First-principles data

Crystal & System & Functional & Remark & Formation enthalpy [eV per atom] \\
\hline
BiSSbTe$_{2}$ & two-dimensional crystal & r²SCAN+D4 & doubtful: it includes the strain energy of another functional's geometry & -0.2 \\